YTaNi2Sn2 in Pmn21 was studied in r²SCAN with spin–orbit coupling, where its magnitude of the valence-band spin splitting equals 10 meV, its spin-splitting coefficient α<sub>VB</sub> equals 0.14 eV Å, its SOC-induced conduction-band spin splitting equals 25 meV and its conduction band spin splitting parameter α<sub>c</sub> equals 0.41 eV Å.
Be2 O10 P3 Rb1 in C2/c, No. 15 was studied in r²SCAN with spin–orbit coupling, where its magnitude of the valence-band spin splitting equals 0.00 meV, its spin-splitting coefficient α<sub>VB</sub> equals 0.00 eV Å, its SOC-induced conduction-band spin splitting equals 0.00 meV and its conduction band spin splitting parameter α<sub>c</sub> equals 0.00 eV Å.
Within r²SCAN with spin–orbit coupling, Ag2 F8 Ge1 Hg1 in P2/m, No. 10 is found to have a magnitude of the valence-band spin splitting of 0.00 meV, a spin-splitting coefficient α<sub>VB</sub> of 0.00 eV Å, a SOC-induced conduction-band spin splitting of 0.00 meV and a conduction band spin splitting parameter α<sub>c</sub> of 0.00 eV Å.
silver dichromate in C2/m, No. 12 was studied in r²SCAN with spin–orbit coupling, where its magnitude of the valence-band spin splitting equals 0.00 meV, its spin-splitting coefficient α<sub>VB</sub> equals 0.00 eV Å, its SOC-induced conduction-band spin splitting equals 0.00 meV and its conduction band spin splitting parameter α<sub>c</sub> equals 0.00 eV Å.